{"compound": "TiHfPb2O6", "space_group": "Pmm2", "system": "-1.2% biaxial strain in the (100) plane", "method": "PBE", "lattice parameter a [Å]": 4.097, "b [Å]": 7.919, "lattice constant c [Å]": 4.245, "mass density [g/cm3]": 8.883, "⟨dNN⟩ [Å]": 2.050, "shortest bond length from O to its first coordination sphere [Å]": 1.764}